DFT results

Calculations on Al_{In}-Zn_{In} in bixbyite In2O3 (charge 0, spin 1/2, on the In site with 6 O at a mean 2.18 Å and the In site with 6 O at a mean 2.19 Å, about C1 symmetry, nucleus: In with 6 O at 2.13 to 2.27 Å, 4.89 Å from the atom with the most spin) with PBEsol on HSE06 geometries (remark: a lower, rearranged state exists; the sign means little, as η is near 1) yield a ¹¹⁵In nuclear quadrupole coupling constant of -93.6 MHz.